Calculations on a Si dangling bond (backed by two Ge and one Si) with added NH2 near the interface of HfO2/SiO2 on Si0.75Ge0.25(001) strained to Si (0.6 Å deep in Si₀.₇₅Ge₀.₂₅ from interface 4, the bottom (001) face of Si₀.₇₅Ge₀.₂₅ in contact with SiO₂) with r2SCAN (remark: one site in one model; the site was built around H, so may be tight; a lower structure may be missing; the passivant also bonds to other atoms; not checked against measurements) yield a BE relative to a free NH₂ radical (positive = bound), charge state 0 initial and final of 3.26 eV, a binding energy (positive if bound) relative to a free NH2 radical (Fermi level at the VBM of Si0.75Ge0.25) of 3.26 eV, a binding energy (positive if bound) relative to a free NH2 radical (Fermi level at mid-gap of Si0.75Ge0.25) of 3.25 eV and a binding energy (positive if bound) relative to a free NH2 radical (Fermi level at the CBM of Si0.75Ge0.25) of 2.97 eV.